Computed values

fluorinated wurtzite-phase ZnO(10-10) carrying 11.9 F/nm², surface Zn atom (bonded to O and 2 F, and to O of the adsorbate; 0.9 Å below the adsorbate-free surface's top heavy atom; one of 2 alike) beside reacted acetylacetone (enol) (split into C5H7O2 (on Zn) and H (on O)), 0.75 nm⁻² coverage by PBEsol ΔSCF on r²SCAN+rVV10 geometries (remark: its lab check passed, but had no case like this; the surface is metastable, as it has a lower form; other products may be lower) → E_B(Zn 2p3/2) − E_B(substrate Zn 2p3/2) -0.05 eV